Simulation summary

At the DD-PBE0 on HSE06 geometries level, Be$_{Ga}$–Be$_{Ga}$ in β-gallium oxide (charge -1, spin 1/2, on the Ga site with 4 O at a mean 1.84 Å and the Ga site with 4 O at a mean 1.84 Å, about Cs symmetry, nucleus: Ga with 6 O at 1.94 to 2.06 Å, 3.22 Å from the atom with the most spin) (remark: the isotropic part lacks core polarization) shows a ⁶⁹Ga isotropic hyperfine coupling of -1.93 MHz and a ⁶⁹Ga anisotropic hyperfine parameter b (A∥ = a + 2b) of 0.55 MHz.
According to PBE0-D3(BJ)//ωB97X-D3(BJ), the reactant complex (RC) of the protolysis W(CH$_{3}$)$_{4}$(OH)$_{2}$(g) + H$_{2}$O(g) → W(CH$_{3}$)$_{3}$(OH)$_{3}$(g) + CH$_{4}$(g) (total electron spin 0) (remark: not checked against measurements) has a relative enthalpy at 298 K (vs. separated reactants) of -23.8 kJ mol⁻¹.
At the PBE0-D3(BJ)//ωB97X-D3(BJ) level, the gas-phase protolysis GeCl4 + CH3SH → GeCl3SCH3 + HCl shows a ΔH of reaction at 298 K of 3.4 kJ mol⁻¹.
At the HSE06 on r²SCAN geometries level, an In atom (bonded to 5 O; 2.85 Å from the defect) at interstitial H (charge -1; as H on metal; nearest metals In at 1.8 Å, In at 2.1 Å, In at 2.8 Å, In at 2.9 Å and In at 3.5 Å) in indium gallium oxide (amorphous, 3 In per 1 Ga) (remark: such values missed their lab check, which had only other elements; a learned potential made the glass; usually not the lowest form at this charge) shows a ¹¹⁵In NMR quadrupolar coupling parameter C_Q of 188 MHz.